First-principles data

Crystal & Space group & Theory & Energy of mixing from Si and Sn in the Fd-3m structure [meV/atom] \\
\hline
SiSn & #216 & GFN1-xTB (tight binding) & 230.8 \\